- GaAs (gallium(III) arsenide) (space group F-43m), undissociated screw dislocation, Burgers vector b = 1/2⟨110⟩, ξ = ⟨110⟩, lowest-energy core configuration among those tried, dipole supercell, d_core–core = 20 Å: dielectric-dependent r²SCAN hybrid on r²SCAN geometries (remark: not checked against measurements; a split core, whose energy depends on the cell; the lowest core is split in two, so its energy depends on the cell) dislocation energy per unit length, including core and elastic contributions 0.792 eV/Å
- 0°-aligned MgBr2-on-GaSe heterobilayer in the AbbA CaB registry, stacking notation starts at the bottom, capitals mark anions, common in-plane lattice imposed on the layers: optB86b-vdW (remark: not checked against measurements) VB edge position relative to E_vac on the upper side -5.791 eV, conduction band edge Ec relative to the vacuum level on the upper side -3.957 eV
- non-crystalline In–Ga–Zn oxide with [In]:[Ga]:[Zn] = 2:3:1, Zn atom (bonded to 5 O; 2.94 Å from the defect) at an O vacancy (charge 0; the missing O was bonded to 2 In and 2 Ga; nearest metals Ga at 1.6 Å, In at 1.8 Å, In at 2.5 Å, Ga at 2.8 Å and Zn at 2.9 Å): LAK on r²SCAN geometries (remark: such values missed their lab check; a learned potential made the glass) nuclear quadrupole coupling constant C_Q of ⁶⁷Zn -7.9 MHz
- gaseous BCl(AsH3), name: (arsine)chloroboron: binary-encounter-Bethe (BEB) theory on G0W0 levels//ωB97X-D3(BJ) (remark: not checked against measurements) total electron-impact ionization cross section at 10 eV 0.103 Å², total electron-impact ionization cross section at 12 eV 0.703 Å², total electron-impact ionization cross section at 15 eV 2.23 Å², total electron-impact ionization cross section at 20 eV 5.03 Å², total electron-impact ionization cross section at 30 eV 8.57 Å², total electron-impact ionization cross section at 50 eV 10.8 Å²
- reactant complex of the gas-phase ligand exchange Zr(N(CH3)2)4 + SiH2Cl2 → Zr(N(CH3)2)3Cl + SiH2ClN(CH3)2, 2S+1 = 1: ωB97X-D3(BJ) r(Zr–N) of the scissile bond 2.36 Å, Mayer bond order of the reaction's scissile Zr–N bond 0.33, r(Si–Cl) of the scissile bond 2.10 Å, Mayer bond order of the reaction's scissile Si–Cl bond 1.01, d(Zr–Cl) for the bond formed by the reaction 3.01 Å, Zr-Cl Mayer bond order (bond formed by the reaction) 0.27
- intermediate complex in the ligand exchange WHBr4 + BH3 → WH2Br3 + BH2Br in the gas phase, doublet, before the old bond breaks but after the new one forms: ωB97X-D3(BJ) d(B–Br) for the bond formed by the reaction 2.01 Å, B-Br Mayer bond order (bond formed by the reaction) 0.98
- indium zinc oxide (amorphous, 1 In per 5 Zn), Zn atom (with a share of the trapped electrons; neighbours O at 2.01, 2.01 and 2.04 Å; nearest metal Zn at 2.60 Å; 1.99 Å from the defect) at an O vacancy (charge 0; the missing O was bonded to 1 In and 3 Zn; nearest metals Zn at 1.7 Å, Zn at 1.9 Å, Zn at 2.0 Å, In at 2.6 Å and Zn at 3.1 Å): HSE06 ΔSCF on r²SCAN geometries (remark: not checked against measurements; a learned potential made the glass; it may ionize in a larger cell) Zn 2p BE shift vs. mean Zn BE of the defect-free film -0.56 eV
- the aqueous cleavage of the Al-As bond of Al(OH)2(H2O)-AsH2 (a cluster model of AlAs) by HBr, 3 further explicit waters, etchant at 1 mol/L, its parts already together, direct path with no adduct: ωB97M-V/SMD//B3LYP-D4 (remark: this method missed its lab check; the metal has fewer neighbors than in many solids, so may react far more easily than its film; the metal may hold too few waters; ωB97M-V's barriers on metals are below measured ones) gas-phase electronic term ΔE‡_gas of the Gibbs energy of activation at 25 °C 88.6 kJ/mol, continuum solvation contribution to ΔG‡ at 25 °C -21.3 kJ/mol, zero-point component ΔE_ZPE of the Gibbs activation energy at 25 °C -16.5 kJ/mol, finite-temperature enthalpy correction to the Gibbs free energy barrier (without ZPVE) at 25 °C -2.0 kJ/mol, contribution of the entropy of activation to ΔG‡ at 25 °C (−TΔS‡) 3.5 kJ/mol
- H-covered In0.5Ga0.5P(001) (2×2), those unreacted P-H bonds that were held in place (3 per cell) around the step Zn(CH3)2(g) + H* → ZnCH3* + CH4(g) (at a surface P atom; with one H on each dimer), computational cell 1.3 nm² in area: finite-field PBEsol (remark: not checked against measurements; each bond is taken as a local mode) combined infrared band strength of their stretches prior to the step, for polarisation normal to the surface 6 km/mol
- Al4Sb3As (space group P-43m), substitutional Ta on the Al site (TaAl), atomically ordered alloy: r²SCAN+rVV10 with HSE06 band edges (remark: such peaks were too low in GaN) vertical emission energy for radiative electron capture by the +1 state 0.79 eV
- O vacancy plus added NH near the interface between amorphous SiO2 and the amorphous InGaZnO4 beneath it, within non-crystalline InGaZnO4, 2.2 Å from interface no. 1: HISS (remark: one site in one model; a metastable level in HSE06; the passivant doesn't stay bonded at the defect; the defect moves or rebonds away from this site; includes a wider rearrangement of the stack; the same calculation in HSE06 missed its lab check) (+3/+2) charge transition level above the VBM of amorphous InGaZnO4 1.97 eV
- short-circuited Mo(110)/HfO2(001)/Mo(110) capacitor with a polar Pca2_1 film, 8 cation planes thick, bcc Mo strained to fit the film, abrupt single-domain model, polarization counted from cubic fluorite, polarized from bottom to top, with one O moved from the film's outermost layer into the electrode at the bottom interface, one per 79 Å², neutral cell, planes counted from the interface that the polarization points away from: r²SCAN+rVV10 (remark: not checked against measurements) N(EF) in cation plane 7 0.0079 per eV per cation, N(EF) in cation plane 8 0.19 per eV per cation
- splitting of surface-bound WO2Cl into adsorbed WO2 and one chlorine adatom on the silicon-terminated (112) face of tetragonal WSi2 precovered with 12.9 oxygen atoms per square nanometer, slab area 1.24 × 10⁻¹⁴ cm² per cell: harmonic transition-state theory on RPBE//rev-vdW-DF2 (remark: the surface itself rearranges; the layer rearranges into a higher form than its reference, and a lower one may exist; the saddle has no imaginary mode on a rigid slab; may include a further rebuilding of the surface) base-10 logarithm of the forward reaction rate constant in s⁻¹ at 200 °C 9.1, base-10 logarithm of the forward reaction rate constant in s⁻¹ at 300 °C 9.7, base-10 logarithm of the forward reaction rate constant in s⁻¹ at 400 °C 10.0, log10 of the site-normalized backward rate constant in s⁻¹ at unit coverages, 300 °C 9.7
- Au_6 cluster on 1L-MoTe2, unreacted with the surface: HSE06+D3(BJ)//r²SCAN+rVV10 (remark: the same calculation in r2SCAN+rVV10 missed its lab check; the flat form isn't level) energy of the heaped or upright form relative to the flat-lying form 0.03 eV
- vacuum-separated HfO2 (101) slab containing 8 cation layers and constructed from the monoclinic structure (space group P21/c), surface loading of 3 H2O for every 41 Å² of each face: r²SCAN+rVV10 (remark: not checked against measurements) relative change in interlayer spacing from the bulk value for cation layers 1 and 2 (layer 1 at the surface, mean of the two faces) -5.2 %, relative change in interlayer spacing from the bulk value for cation layers 2 and 3 (layer 1 at the surface, mean of the two faces) 3.2 %, relative change in interlayer spacing from the bulk value for cation layers 3 and 4 (layer 1 at the surface, mean of the two faces) -0.5 %, relative change in interlayer spacing from the bulk value for cation layers 4 and 5 (layer 1 at the surface, mean of the two faces) 1.3 %
- single W adatom on bare C54-TiSi2(001), unreacted with the surface: RPBE (remark: the same calculation in r2SCAN+rVV10 missed its lab check; rests on an intact structure that is metastable against reacting with the surface; the thin slab distorts; the surface is metastable, as it has a lower form) Eb = E_slab + E_atom − E_slab+atom 4.75 eV
- interstitial hydrogen in amorphous indium tungsten oxide (In:W = 5:1), 165-atom supercell, sample 4, EF at the CBM, referenced to ½H2: HISS (remark: a learned potential made the glass; not checked against measurements) formation energy at the most stable site in charge state +1 -0.87 eV, formation energy at the energetically preferred site for net charge -1, taking only the hydride form for the -1 state 0.09 eV
- ZnF2(110) with one added ZnF2 unit, ligand transfer F* + SiCl2(CH3)2 → Cl* + SiFCl(CH3)2, which hands Cl to the added Zn atom (originally bonded to 5 F), 1.65 nm² cell: r²SCAN+rVV10 r(Cl-Zn) at the TS, bond formed 2.36 Å, r(Si-F) at the TS, bond formed 2.21 Å, Si-Cl separation at the saddle point (bond broken in the reaction) 2.20 Å, F-Zn separation at the saddle point (bond broken in the reaction) 2.04 Å, lower bound on ν‡, the imaginary frequency at the saddle point 88 cm^-1
- prereaction complex for gas-phase formation of Ru(HCOO)F4 and HF from RuF5 and HCOOH by protonolysis, quartet state: PW6B95-D3(BJ)//ωB97X-D3(BJ) (remark: not checked against measurements) enthalpy relative to the separated reactants at 298 K -161.7 kJ/mol
- Ga vacancy decorated with 2 H near the a-Al2O3/a-InGaZnO4 heterointerface, within non-crystalline InGaZnO4, 2.2 Å from interface no. 1: HISS (remark: one site in one model; includes a wider rearrangement of the stack; the passivant doesn't stay bonded at the defect; an unsure charge correction; not checked against measurements) energy released on binding 2 free H atoms, for EF = E_VBM of amorphous InGaZnO4 12.65 eV
- indium zinc oxide (amorphous, 1 In per 2 Zn), O atom (bonded to 4 Zn; 2.98 Å from the defect) at an O vacancy (charge +2; the missing O was bonded to 4 Zn; nearest metals Zn at 2.0 Å, Zn at 2.4 Å, Zn at 2.8 Å, Zn at 2.8 Å and Zn at 3.1 Å): DFT (r2SCAN) (remark: such values missed their lab check; a learned potential made the glass; includes a lasting rearrangement of the glass) ¹⁷O quadrupole coupling constant (C_Q) 1.92 MHz, electric field gradient asymmetry parameter 0.69
- F-terminated α-cristobalite SiO2(101) (4.9 F/nm²), N atom (in C2H6N; bonded to 2 C, and to Si of the surface) of reacted ZrCp(NMe2)3 (split into C9H17FN2Zr (with F from the slab, with no bond to the surface) and C2H6N (on Si)), adsorbed at a surface density of 0.61 × 10¹⁴ per cm²: HSE06 ΔSCF on r²SCAN+rVV10 geometries (remark: its lab check passed, but had no case like this; other products may be lower) N 1s BE (vs. E_vac of the adsorbate-free surface, one-point calibration to experiment) 404.61 eV
- C (carbon) (space group Fd-3m), Be-Si pair (BeC–SiC), charge -1, spin 1/2, about C3v symmetry, nucleus: C with 4 C at 1.53 to 1.55 Å, 4.95 Å from the atom with the most spin, mean of 3 alike: PBEsol on HSE06 geometries A_iso(¹³C) 19.1 MHz, dipolar part of the ¹³C hyperfine interaction, (A∥ − A_iso)/2 1.91 MHz, local spin population from Voronoi analysis 0.017 electrons
- uncovered (0001) face of ruthenium, band of the C-O stretch of CO bonded to W (the lower in wavenumber of 2 such; 2 modes per cell) at the reacting site before the step W(CO)5* → W(CO)4* + CO* (earlier: W(CO)6 dissociates at its bond to CO), computational cell 1.0 nm² in area: rev-vdW-DF2 mean length of the bonds involved in the stretch 1.154 Å